Q: What does r²SCAN+rVV10 give for the reaction O-Co(MeCp)* + H2O → O-Co(OH)* + MeCpH (co-reactant's ligand exchange; following O-H* + Co(MeCp)2 → O-Co(MeCp)* + MeCpH; the grafted Co is bonded to one O and one OH of the surface) on low-cristobalite SiO2(101) with 4.9 single silanol groups per square nanometre (in-plane supercell area 1.63 nm²) (remark: this method missed its lab check on barriers; a higher saddle may lie on the way; a spin crossing wasn't calculated; the reference surface relaxed to a lower form)?
A: The activation barrier (from the adsorbed state) is 1.15 eV, the transition-state energy (relative to the separated reactants) is 0.30 eV, the reverse barrier (from the adsorbed products) is 0.86 eV and the overall barrier (largest rise from any state to a later one, desorption included) is 1.59 eV.

Task: estimate the rev-vdW-DF2//r²SCAN+rVV10 result for the reaction F* + H* → HF(g) (recombinative desorption) at the two atoms of one dimer (Ge-F and Ge-H) on otherwise clean germanium (001)-(2×1) surface (in-plane supercell area 2.56 nm²) (remark: r2SCAN+rVV10 missed its lab check on barriers).
Answer: activation barrier 1.47 eV and reverse barrier (from the adsorbed products) 0.42 eV